Calculated properties

Sr2YCu3O7 in Pmmm by r²SCAN -> Fermi velocity (RMS average) 3.85 10⁵ m/s
SrRhPb3 in P-6m2, no. 187 by GGA-PBEsol -> D_calc 9.54 g/cc, density of states at the Fermi energy 0.76 per eV per atom